## orthorhombic PtPd3S4 in Fmmm
r2SCAN+rVV10 results
energy of formation: -0.52 eV per atom

## Pb4Te3S in Pm-3m
DFT-PBEsol results
energy of formation: -0.36 eV per atom

## rhombohedral GaInAl2O6 in R3
rVV10 results
energy of formation: -2.50 eV per atom

## rhombohedral Ba2N in R-3m
optB86b-vdW results
remark: doubtful: it includes the strain energy of another functional's geometry
energy of formation: -0.62 eV per atom

## monoclinic AlMn2Sb in P21
DFT-r2SCAN results
remark: doubtful: it includes the strain energy of another functional's geometry
energy of formation: -0.01 eV per atom

## rock salt PbSe
SCAN results
remark: doubtful: it includes the strain energy of another functional's geometry
energy of formation: -0.60 eV per atom
lab value: formation enthalpy -100 kJ/mol (cubic, 298 K)

## orthorhombic ZrHfSi2O8 in C222
DFT-PBE results
energy of formation: -2.84 eV per atom

## trigonal TiO2 in P3221
SevenNet-0 (machine-learned potential) results
energy of formation: -3.05 eV per atom
lab value: TiO2 (phase not stated): formation enthalpy -944.7 kJ/mol (298 K)

## triclinic ordered PdAs0.5P1.5 in P1
PET-OMat-S (machine-learned potential) results
energy of formation: -0.39 eV per atom

## D03 GaFe3 in Fm-3m
DFT-PBEsol results
energy of formation: -0.11 eV per atom

## HfGeSi2O8 in Pmmm
LAK results
remark: doubtful: it includes the strain energy of another functional's geometry
energy of formation: -2.65 eV per atom

## ZnHgTi2O4Cl4, sheet
MACE-MPA-0 (machine-learned potential) results
energy of formation: -1.89 eV per atom